With rev-vdW-DF2, we obtain for an ordered monolayer of the thiol C8H18S (R-SH → RS* + ½ H2, R = octyl) on clean Ru(0001) single-crystal surface (4.54 molecules per square nanometre, with 2 in the computational cell) a number of gauche bonds in the tails of 0 per cell, a mean number of bonds to the surface of 3 per molecule and a mean bond length from the molecule's S to the surface's Ru of 2.54 Å. With rev-vdW-DF2, we obtain for an ordered monolayer of the phosphonic acid C8H19O3P (R-PO(OH)2 → RPO3* + H2, R = octyl) on bare Mo(110) (4.77 molecules per nm², 1 per cell) a number of gauche bonds in the tails of 0 per cell, a mean number of bonds to the surface of 3 per molecule and a mean bond length from the molecule's O to the surface's Mo of 2.04 Å. With rev-vdW-DF2, we obtain for an ordered monolayer of the phosphonic acid C10H6F17O3P (R-PO(OH)2 → RPO3H* + ½ H2, R = 1H,1H,2H,2H-perfluorodecyl) on bare W(110) (3.54 molecules per nm², 1 per cell) a number of gauche bonds in the tails of 0 per cell, a mean number of bonds to the surface of 2 per molecule and a mean bond length from the molecule's O to the surface's W of 2.12 Å. With rev-vdW-DF2, we obtain for an ordered monolayer of the phosphonic acid C4H11O3P (R-PO(OH)2 → RPO3* + H2, R = butyl) on bare Cu(100) (5.26 molecules per nm², 2 per cell) a number of gauche bonds in the tails of 0 per cell, a mean number of bonds to the surface of 4.5 per molecule and a mean bond length from the molecule's O to the surface's Cu of 2.02 Å. With rev-vdW-DF2, we obtain for an ordered monolayer of the sulfonic acid C18H38O3S (R-SO3H → RSO3* + H*, R = octadecyl, H* on a surface anion) on clean anatase TiO2(101) surface (5.17 molecules per square nanometre, with 2 in the computational cell) a number of gauche bonds in the tails of 0 per cell, a mean number of bonds to the surface of 1 per molecule and a mean bond length from the molecule's O to the surface's Ti of 1.98 Å. With rev-vdW-DF2, we obtain for an ordered monolayer of the thiol C10H5F17S (R-SH → RS* + H*, R = 1H,1H,2H,2H-perfluorodecyl, H* on a surface anion) on bare wurtzite ZnO(10-10) (2.39 molecules per square nanometre, with 2 in the computational cell) a number of gauche bonds in the tails of 0 per cell, a mean number of bonds to the surface of 2 per molecule and a mean bond length from the molecule's S to the surface's Zn of 2.41 Å. With rev-vdW-DF2, we obtain for an ordered monolayer of the carboxylic acid C9H18O2 (R-COOH → RCOO* + H*, R = octyl, H* on a surface anion) on unfunctionalized Cu2O(111) (3.23 molecules per square nanometre, with 1 in the computational cell) (remark: a non-stoichiometric surface may be more stable; protons moved, so the layer isn't quite the equation's product; includes a rearrangement of the surface) a number of gauche bonds in the tails of 0 per cell, a mean number of bonds to the surface of 1 per molecule and a bond length from the molecule's O to the surface's Cu of 1.86 Å. Calculations on an ordered monolayer of the aminosilane C15H35NOSi (O-H* + R-SiMe2(NMe2) → O-SiMe2R* + HNMe2, R = 11-hydroxyundecyl) on α-cristobalite SiO2(101) with 4.9 Q³ silanols per nm² (2.45 molecules per square nanometre, with 2 in the computational cell) with rev-vdW-DF2 yield a number of gauche bonds in the tails of 0 per cell, a mean number of bonds to the surface of 1 per molecule and a mean bond length from the molecule's Si to the surface's O of 1.68 Å. Calculations on an ordered monolayer of the alkene C12H7F17 (Si-H* + R-CH=CH2 → Si-CH2CH2R*, R = 1H,1H,2H,2H-perfluorodecyl) on Si(100)-(2×1), with one H on each dimer atom (3.38 molecules per nm², 2 per cell) with rev-vdW-DF2 yield a number of gauche bonds in the tails of 0 per cell, a mean number of bonds to the surface of 1 per molecule and a mean bond length from the molecule's C to the surface's Si of 1.92 Å. Calculations on an ordered monolayer of the silanetriol C11H26O3Si (O-H* + R-Si(OH)3 → O-Si(OH)2R* + H2O, R = undecyl) on α-Al2O3(0001) hydroxylated to 15.3 bridge-bonded OH per nm² (5.11 molecules per square nanometre, with 1 in the computational cell) with rev-vdW-DF2 (remark: the silanes aren't cross-linked) yield a number of gauche bonds in the tails of 0 per cell, a mean number of bonds to the surface of 1 per molecule and a bond length from the molecule's Si to the surface's O of 1.66 Å. Calculations on an ordered monolayer of the phosphonic acid C12H27O3P (R-PO(OH)2 → RPO3H* + ½ H2, R = dodecyl) on unfunctionalized TiN(100) (3.2 molecules per square nanometre, with 2 in the computational cell) with rev-vdW-DF2 yield a number of gauche bonds in the tails of 0 per cell, a mean number of bonds to the surface of 2 per molecule and a mean bond length from the molecule's O to the surface's Ti of 2.09 Å. With rev-vdW-DF2, we obtain for an ordered monolayer of the thiol C12H26S (R-SH → RS* + ½ H2, R = dodecyl) on bare Au(111) (5.49 molecules per nm², 2 per cell) (remark: without the metal adatoms that real thiolates bind; without the herringbone reconstruction) a number of gauche bonds in the tails of 0 per cell, a mean number of bonds to the surface of 1.5 per molecule and a mean bond length from the molecule's S to the surface's Au of 2.45 Å. With rev-vdW-DF2, we obtain for an ordered monolayer of the phosphonic acid C8H19O3P (R-PO(OH)2 → RPO3H* + ½ H2, R = octyl) on clean Ir(111) single-crystal surface (4.49 molecules per square nanometre, with 2 in the computational cell) a number of gauche bonds in the tails of 0 per cell, a mean number of bonds to the surface of 2 per molecule and a mean bond length from the molecule's O to the surface's Ir of 2.16 Å. Calculations on an ordered monolayer of the carboxylic acid C13H26O2 (R-COOH → RCOO* + H*, R = dodecyl, H* on a surface anion) on clean monoclinic HfO2(-111) (2.29 molecules per square nanometre, with 1 in the computational cell) with rev-vdW-DF2 yield a number of gauche bonds in the tails of 0 per cell, a mean number of bonds to the surface of 2 per molecule and a mean bond length from the molecule's O to the surface's Hf of 2.20 Å. With rev-vdW-DF2, we obtain for an ordered monolayer of the carboxylic acid C13H26O2 (R-COOH → RCOO* + H*, R = dodecyl, H* on a surface anion) on bare monoclinic ZrO2(-111) (4.51 molecules per nm², 2 per cell) a number of gauche bonds in the tails of 0 per cell, a mean number of bonds to the surface of 1.5 per molecule and a mean bond length from the molecule's O to the surface's Zr of 2.22 Å. Calculations on an ordered monolayer of the phosphonic acid C4H11O3P (R-PO(OH)2 → RPO3H* + H*, R = butyl, H* on a surface anion) on clean monoclinic WO3(001) (3.69 molecules per square nanometre, with 2 in the computational cell) with rev-vdW-DF2 (remark: protons moved, so the layer isn't quite the equation's product) yield a number of gauche bonds in the tails of 0 per cell, a mean number of bonds to the surface of 1 per molecule and a mean bond length from the molecule's O to the surface's W of 2.19 Å.